DFT results

crystal  symmetry  system  method  remark  result
Ca₂MgNi₂ (100) surface  #71  10.3 Å film  WC  doubtful  near-Fermi-level density of states (DOS, window half-width ≈ 0.2 eV) 0.489 states/eV per atom
Co₄NiIn₅  #123  -  HSE12  -  near-Fermi-level density of states (DOS, window half-width ≈ 0.2 eV) 0.318 states/eV per atom; spin polarization near the Fermi level -50.28 %; maximum site-projected spin moment 1.747 μB
BaSrCuGe (112̄0) surface  #160  10.8 Å film  EV93  -  near-Fermi-level density of states (DOS, window half-width ≈ 0.2 eV) 0.623 states/eV per atom
MgPdGa (101̄0) surface  #189  21.3 Å film  SOGGA  -  near-Fermi-level density of states (DOS, window half-width ≈ 0.2 eV) 0.358 states/eV per atom
Sc₃Zn₂Ga (110) surface  #123  9.3 Å film  r2SCAN+SOC  -  near-Fermi-level density of states (DOS, window half-width ≈ 0.2 eV) 0.999 states/eV per atom
Rh₂Pt (100) surface  #139  9.5 Å film  PBEsol  doubtful  near-Fermi-level density of states (DOS, window half-width ≈ 0.2 eV) 1.722 states/eV per atom
YRh₄Ge₂ (001) surface  #136  3.8 Å film  r2SCAN  -  near-Fermi-level density of states (DOS, window half-width ≈ 0.2 eV) 0.639 states/eV per atom
9R Li (0001) surface  -  22.3 Å film  r2SCAN  -  near-Fermi-level density of states (DOS, window half-width ≈ 0.2 eV) 0.476 states/eV per atom
TiVCrMn  #216  -  r2SCAN  -  near-Fermi-level density of states (DOS, window half-width ≈ 0.2 eV) 1.096 states/eV per atom; mean Fermi velocity ⟨vF⟩ 3.817 10⁵ m/s
BaSr₂RhO₅ (010) surface  #71  5.9 Å film  r2SCAN+D3(BJ)-ATM  -  near-Fermi-level density of states (DOS, window half-width ≈ 0.2 eV) 0.318 states/eV per atom; spin polarization near the Fermi level -95.45 %; maximum site-projected spin moment 0.463 μB
Nb4W3  -  (0001) film, about 13 Å thick ({111} on the underlying cubic axes), with Mo for the outermost W  vdW-DF-cx  doubtful  near-Fermi-level density of states (DOS, window half-width ≈ 0.2 eV) 0.810 states/eV per atom
CaPd₂InGa  -  slab model of the (100) surface, about 9 Å thick (on the ordered crystal's own axes), with Si for the outermost Ga  rev-vdW-DF2  -  near-Fermi-level density of states (DOS, window half-width ≈ 0.2 eV) 0.509 states/eV per atom
AlB2-type YB2  P6/mmm  (10-11) surface, 11.4 Å film  LDA  -  near-Fermi-level density of states (DOS, window half-width ≈ 0.2 eV) 0.380 states/eV per atom
Ag5Cu2  I4/mmm  -  r2SCAN  -  near-Fermi-level density of states (DOS, window half-width ≈ 0.2 eV) 0.265 states/eV per atom
SrLaCu2Sb2  P-3m1  -  SG4  -  near-Fermi-level density of states (DOS, window half-width ≈ 0.2 eV) 0.388 states/eV per atom
Ru₄CoAl₅  #123  -  r2SCAN+rVV10  -  near-Fermi-level density of states (DOS, window half-width ≈ 0.2 eV) 0.672 states/eV per atom